Computed values

Crystal	Space group	System	Method	Remark	Migration barrier for diffusion within the (100) plane (without zero-point energy) [eV]	Migration barrier for diffusion within the (100) plane (with zero-point energy from r2SCAN) [eV]
Mo1 N1	Pnma	carbon hopping between interstitial positions, at rest C takes a site of N and pushes that atom out	r²SCAN+rVV10 on rescaled r²SCAN geometries	not checked against measurements; a lower path may have been missed; reaching this path from the most stable site may cost more	3.23	3.21